DFT results

Compound  Case  Theory  Remark  Transition level above valence band of amorphous ZrO2 (+1/0) [eV]
an O vacancy near the interface of amorphous ZrO2 on amorphous Al2O3  1.9 Å into the amorphous Al2O3 from interface 1  r²SCAN  one site in one model; a metastable level in HSE06; includes a wider rearrangement of the stack; the same calculation in HSE06 missed its lab check  2.46